Calculated properties

Task: estimate the r2SCAN+SOC result for VTaNbIr (F-43m).
Answer: formation energy -0.41 eV per atom

Q: What does DFT-LDA give for Mg2GeSiAs4 (I-4) (remark: doubtful: it includes the strain energy of another functional's geometry)?
A: The formation energy is -0.27 eV per atom.

Task: estimate the rVV10 result for AsSe₃S₂F (P1).
Answer: formation energy -0.39 eV per atom

Q: What does LAK give for ordered KMgAs₀.₅P₀.₅ (P4mm) ((1,1) superlattice) (remark: doubtful: it includes the strain energy of another functional's geometry)?
A: The formation energy is -0.78 eV per atom.

Q: What does PBEsol+D3(BJ)-ATM give for ordered Ba₀.₅Sr₀.₂₅Ca₀.₂₅Te (Cmmm)?
A: The formation energy is -1.71 eV per atom.

Task: estimate the rev-vdW-DF2 result for Ti3VC3N (R3m) (remark: doubtful: it includes the strain energy of another functional's geometry).
Answer: formation energy -1.11 eV per atom

Q: What does DFT (PBEsol) give for NaCu₃Se₂ (P-3m1)?
A: The formation energy is -0.28 eV per atom.

Task: estimate the HSE06 hybrid DFT result for La₆InSn₃ (Pmm2) (remark: doubtful: it relaxed to a cell whose proportions differ from the given one's by over 8%).
Answer: formation energy -0.74 eV per atom

Task: estimate the AM05 result for magnesium thioaluminate (MgAl₂S₄) (P-42m) (remark: doubtful: it includes the strain energy of another functional's geometry).
Answer: formation energy -1.08 eV per atom

Q: What does r2SCAN+rVV10 give for RbMgAsCl6 (P312)?
A: The formation energy is -1.62 eV per atom.

Task: estimate the r2SCAN meta-GGA result for Mg6PtGa2 (P-62m).
Answer: formation energy -0.36 eV per atom

Q: What does vdW-DF-cx give for Y₄Ir₂AgAuC₂ (I4/mmm) (remark: doubtful: it includes the strain energy of another functional's geometry)?
A: The formation energy is -0.66 eV per atom.

Q: What does PET-OMat-S (machine-learned potential) give for NaLi₃TiS₄ (P-43m)?
A: The formation energy is -1.34 eV per atom.

Q: What does PET-OMat-S (machine-learned potential) give for YAgZn2 (Fm-3m)?
A: The formation energy is -0.30 eV per atom.

Task: estimate the RPA@r2SCAN result for CaPtGeSi₂ (I4mm).
Answer: formation energy -0.54 eV per atom

Q: What does DFT (PBEsol) give for Rb₄RhO₄ (C2/m)?
A: The formation energy is -1.15 eV per atom.